Simulation summary

According to PBEsol on r²SCAN+rVV10 geometries, a rutile cell of 8 TiO<sub>2</sub> formula units in which germanium replaces 1 of the titanium atoms (C2/m film in (110) orientation, epitaxial strain η = 0%, ideal rutile axes labeled so that a ≤ b) (remark: not checked against measurements; for one orientation of the dopants) has a mean Born dynamical charge of titanium in the a direction of 6.06 e, an average Born effective charge of Ti along the b axis of 6.06 e, a mean Born effective charge Z*<sub>cc</sub> of Ti of 7.37 e, a mean Born dynamical charge of germanium in the a direction of 4.86 e, an average Born effective charge of Ge along the b axis of 4.86 e and a mean Born effective charge Z*<sub>cc</sub> of Ge of 5.39 e.